Computed values

At the r2SCAN meta-GGA level, a neutral Ti monovacancy in titanium monosilicide (TiSi) (Cmmm) (periodic cell with 32 atoms) shows a density of states within about 0.4 eV of the Fermi level of 0.590 states/eV per atom.

According to r²SCAN+D3(BJ), neutral O in an interstitial position in ordered Hf0.5Ti0.5Se2 (P-3m1) (periodic cell with 24 atoms) has a density of states within about 0.4 eV of the Fermi level of 0.244 states/eV per atom.

At the r2SCAN meta-GGA level, neutral antisite Na on the Pb sublattice in Li4Na2HgPb (P4/mmm) (periodic cell with 32 atoms) shows a density of states within about 0.4 eV of the Fermi level of 0.368 states/eV per atom.

At the DFT (PBEsol) level, neutral H in an interstitial position in Co2PtNi (Pmmm) (periodic cell with 32 atoms) shows a density of states within about 0.4 eV of the Fermi level of 1.115 states/eV per atom, a spin polarisation near the Fermi level of -63.75 %, a net spin moment of the cell of 36.4 μB and a largest spin moment on one atom of 1.785 μB.

According to rVV10, WMo2VO8 (Cm) (remark: doubtful) has a density of states within about 0.4 eV of the Fermi level of 0.171 states/eV per atom.

At the DFT (PBEsol) level, ordered Ni2Ge0.25Si0.75 (Pm) shows a density of states within about 0.4 eV of the Fermi level of 0.435 states/eV per atom.

At the r2SCAN meta-GGA level, MgHf2N3I (P4/mmm) shows a density of states within about 0.4 eV of the Fermi level of 0.185 states/eV per atom.

At the MS2 level, TaAlCSi (R3m) shows a density of states within about 0.4 eV of the Fermi level of 0.266 states/eV per atom.

According to DFT (PBEsol), neutral antisite Hf on the Zr sublattice in HfZrMo2Si2 (Pmc21) (periodic cell with 24 atoms) has a density of states within about 0.4 eV of the Fermi level of 0.456 states/eV per atom.

According to DFT (PBEsol), Sr3Zn6AsP2Sb3 (P31m) has a density of states within about 0.4 eV of the Fermi level of 0.072 states/eV per atom and an energy of mixing from SrZn2AsSb and SrZn2PSb in the P3m1 structure of -0.380 meV/atom.

According to WC, hcp ruthenium (P63/mmc) has a density of states within about 0.4 eV of the Fermi level of 0.808 states/eV per atom.

At the r2SCAN meta-GGA level, a neutral Mo vacancy in W3Mo2Si10 (C2/m) (30-atom cell) (remark: doubtful: the average over energy may be far from the value at the Fermi level itself, and can even change the other way) shows a density of states within about 0.4 eV of the Fermi level of 0.152 states/eV per atom.

At the TPSS level, FePtNi (P3m1) (under -1% of biaxial strain in the (0001) plane) shows a density of states within about 0.4 eV of the Fermi level of 0.870 states/eV per atom, a spin polarisation near the Fermi level of -56.84 % and a largest spin moment on one atom of 2.973 μB.

According to PBE+D3(BJ), bcc gold has a density of states within about 0.4 eV of the Fermi level of 0.287 states/eV per atom.

According to DFT (PBEsol), CoNiAl2 (C2/m) ((001) biaxial strain, ε_∥ = +0.5%) has a density of states within about 0.4 eV of the Fermi level of 0.566 states/eV per atom.

According to r2SCAN meta-GGA, Zr2ScN3 (Immm) has a density of states within about 0.4 eV of the Fermi level of 0.250 states/eV per atom.

According to DFT (PBEsol), a neutral Li vacancy (next to 4 Li and 4 Pb) in Li3Pb (Fm-3m) (32-atom cell) has a density of states within about 0.4 eV of the Fermi level of 0.337 states/eV per atom.

According to r2SCAN meta-GGA, CuZnO2 (P-4m2) ((001) biaxial strain, ε_∥ = +1%) has a density of states within about 0.4 eV of the Fermi level of 0.574 states/eV per atom.

At the PBE+D3(BJ) level, Sn2Pt2S2SbSe5 (Cm) (close dopant pair) shows a density of states within about 0.4 eV of the Fermi level of 0.357 states/eV per atom and an interaction energy of the pair (negative for attraction) of -0.025 eV.

At the MS2 level, lanthanum monoxide (LaO) (F-43m) (remark: doubtful) shows a density of states within about 0.4 eV of the Fermi level of 1.280 states/eV per atom.

At the TPSS level, Br on the S site (next to 3 W) in NbWS4 (P-6m2) (substitution level 1/16) shows a density of states within about 0.4 eV of the Fermi level of 0.350 states/eV per atom.

According to vdW-DF-C09, Ni on the Co site in IrCoCu2Al4 (Cmm2) (substitution level 1/4) has a density of states within about 0.4 eV of the Fermi level of 0.174 states/eV per atom.

According to DFT (PBEsol), MgAl2 (Cmcm) has a density of states within about 0.4 eV of the Fermi level of 0.411 states/eV per atom.

According to MS2, Hf on the Ti site (site 2 of 3) in Ti3Ta3Al2C4 (P3m1) (with 11.1% hafnium) has a density of states within about 0.4 eV of the Fermi level of 0.304 states/eV per atom.